At the r²SCAN level, Er₃O₂F₅ (space group Pnma) shows a formation energy of -4.4 eV per atom.
According to r²SCAN, Ca₂Mg₃Ga₂ (space group C2/m) has a formation energy of -0.3 eV per atom.
At the r2SCAN+rVV10 level, CsKIn₂Cl₄ (space group P2/m) shows a formation energy of -1.6 eV per atom.
At the r²SCAN level, Y2InSn (space group Amm2) shows a formation energy of -0.8 eV per atom.
According to r2SCAN+rVV10, CsPbHgCl₅ (space group C2/c) has a formation energy of -1.4 eV per atom.
At the r²SCAN level, Ba₂CuTaS₅ (space group Cmc2₁) shows a formation energy of -1.5 eV per atom.
According to r2SCAN+rVV10, Cs₅H₄Br (space group C2/m) has a formation energy of -0.6 eV per atom.
At the r²SCAN level, μ-Nb₆Fe₇ shows a formation energy of 0.0 eV per atom.
At the r2SCAN+rVV10 level, Al2SbP (space group P-4m2) shows a formation energy of -0.4 eV per atom.
At the r²SCAN level, YFe₄Al (space group F4̄3m) shows a formation energy of 0.0 eV per atom.
At the r²SCAN level, Hf₂V₂C₃ (space group C2/m) shows a formation energy of -0.8 eV per atom.
According to r²SCAN, Y6MgZn2 (space group Immm) has a formation energy of -0.2 eV per atom.
According to r²SCAN, Ca4AgInN2 (space group Amm2) has a formation energy of -0.7 eV per atom.
According to r²SCAN, La3Ru2Zn (space group P4/mmm) has a formation energy of -0.2 eV per atom.
According to r²SCAN, Ca₂AgAu₃ (space group Cm) has a formation energy of -0.7 eV per atom.
According to r²SCAN, Na3PdH5 (space group P4/mbm) has a formation energy of -0.3 eV per atom.
According to r2SCAN+rVV10, SrBi₃O₄Cl₃ (space group I4mm) has a formation energy of -1.8 eV per atom.
According to r²SCAN, MoFe₂Ge₃ (space group Pmc2₁) has a formation energy of 0.0 eV per atom.
At the r²SCAN level, Cr₆AlP (space group Pm3̄) shows a formation energy of -0.1 eV per atom.
According to r²SCAN, Ag2In8Ga (space group C2/m) has a formation energy of 0.0 eV per atom.
At the r2SCAN+rVV10 level, Cs₃CeY₂Te₆ (space group C2/m) shows a formation energy of -1.7 eV per atom.
At the r²SCAN level, Ni₁₄PtCu (space group Amm2) shows a formation energy of 0.0 eV per atom.
According to r²SCAN, MgMnNiRh (space group F4̄3m) has a formation energy of -0.3 eV per atom.
According to r²SCAN, Pt2In14Ga3O8F15 (space group R-3) has a formation energy of -2.1 eV per atom.
At the r2SCAN+rVV10 level, Na₃PaU₂Te₆ (space group C2/m) shows a formation energy of -1.1 eV per atom.
According to r²SCAN, Ra2AcTaO6 (space group C2/m) has a formation energy of -3.3 eV per atom.
At the r²SCAN level, Y₆SiSe₂S₃ (space group C2/m) shows a formation energy of -2.0 eV per atom.
According to r²SCAN, ordered Hf₀.₈Zr₀.₂Rh (space group P4/mmm) has a formation energy of -0.9 eV per atom.
At the r²SCAN level, Mg₅Sn₆ (space group Immm) shows a formation energy of 0.0 eV per atom.
According to r²SCAN, Mn2ZnIn (space group P4/mmm) has a formation energy of -0.1 eV per atom.
At the r²SCAN level, LaRuIrGa₂ (space group I4̄m2) shows a formation energy of -0.7 eV per atom.
According to r²SCAN, AcMg2TaN4 (space group Pmn21) has a formation energy of -1.3 eV per atom.